DFT results

When NiTiWO6 (space group P-31c) is calculated with r2SCAN+U, the valence-band separation Ev1 − Ev2 within the VBM spin channel is 0.04 eV.
When Sr3LaCu4O8 (space group Pmc2_1) is calculated with r2SCAN meta-GGA, the valence-band separation Ev1 − Ev2 within the VBM spin channel is 0.01 eV.